| formula | space group | theory | incompressibility [GPa] |
|---|---|---|---|
| tetragonal Sr₂Ca₂Cu₂Fe₂O₉ | P4/mmm, #123 | r2SCAN+U | 135 |
| monoclinic B₂N₂Se | P2₁, #4 | DFT-r2SCAN | 74 |